Formula	System	Functional	Remark	Result
adsorbed cyclo-C(CC)CHCHCHCH on the (110) surface of molybdenum	-	rev-vdW-DF2	-	d_min(C–Mo), adsorbate C to surface Mo 2.02 Å; maximum C-C bond length within the adsorbate 1.50 Å
pyrrole adsorbed on bare β-Mo2N(001)	coverage 0.69 × 10¹⁴ cm⁻², molecular state	vdW-DF2	the surface is metastable, as it has a lower form	d_min(C_ads-Mo_surf) 2.33 Å